Ag1 Zr2 (space group P4/nmm, tetragonal)
functional: DFT-r2SCAN
partial DOS of Zr 4d states at EF per eV and Zr atom: 1.22
partial DOS of Ag 4d states at EF per eV and Ag atom: 0.040

Al1 In1 Se3 Te1 Zn1 (space group P1, triclinic)
functional: r2SCAN+rVV10 shifted to the HSE06 gap
principal refractive index at 589 nm (52° from a): 2.82
refractive index at 589 nm for light polarized at 53° to b: 2.85
principal refractive index at 589 nm (44° from a): 3.01

ordered Hg0.5Zn0.5Te (space group Pna2_1, orthorhombic)
functional: r2SCAN+rVV10
Hg 5d PDOS per atom integrated over occupied states: 10
Hg 5d-band center vs. VBM (occupied states): -6.97 eV
Zn 3d PDOS per atom integrated over occupied states: 10
Zn 3d-band center vs. VBM (occupied states): -7.08 eV
Te 5s PDOS per atom integrated over occupied states: 1.9
Te 5s-band center vs. VBM (occupied states): -11.30 eV

Nb2 Ni1 O6 (space group C2/m, monoclinic)
functional: r2SCAN+U
largest local spin moment inside an integration sphere: 1.69 μB